At the PBEsol on rescaled r2SCAN geometries level, the Mn-N pair (Mn on Mo's site and interstitial N) in Mo [Im-3m, no. 229] (108-site supercell, pair separation 3.52 Å, 2 common host neighbors, N coordinated by 6 Mo) (remark: not checked against measurements; the functionals find different magnetic states; the interaction reaches far, so further shells and periodic images may matter) shows a binding energy (positive if they attract) of 0.097 eV.